First-principles data

## In2Se5 [C2/m]
r²SCAN results
calculated Kane energy EP of the lowest direct interband transition: 0.52 eV

## chalcopyrite silver aluminum disulfide
r2SCAN+rVV10 results
calculated Kane energy EP of the lowest direct interband transition: 1.89 eV

## SbSe2 [C2/m], gap: HSE06, wavelength: 589, thickness: 500
r²SCAN results
calculated Kane energy EP of the lowest direct interband transition: 1.29 eV

## Sc2S3 (scandium sesquisulfide) [Fddd]
r²SCAN results
calculated Kane energy EP of the lowest direct interband transition: 0.00 eV

## Sr5Sn2P6 [Pbam]
r²SCAN results
calculated Kane energy EP of the lowest direct interband transition: 0.10 eV

## Bi2Si3O9 [P6_3/m]
r²SCAN results
calculated Kane energy EP of the lowest direct interband transition: 0.00 eV

## MnIn2F6 [Imma]
r2SCAN+rVV10 results
calculated Kane energy EP of the lowest direct interband transition: 0.04 eV

## MgGe(BO3)2 [R-3]
r²SCAN results
calculated Kane energy EP of the lowest direct interband transition: 2.35 eV

## CuHgInTe3 [Cc]
r²SCAN results
calculated Kane energy EP of the lowest direct interband transition: 2.89 eV

## ordered Mg0.5Zn0.5Te [P-4m2]
r2SCAN+rVV10 results
calculated Kane energy EP of the lowest direct interband transition: 6.52 eV

## TmMn2O5 [Pbam], gap: HSE06, wavelength: 365, thickness: 500
r²SCAN results
remark: 4f levels left out
calculated Kane energy EP of the lowest direct interband transition: 0.00 eV

## Y3VO6 [Ibca]
r²SCAN results
calculated Kane energy EP of the lowest direct interband transition: 0.00 eV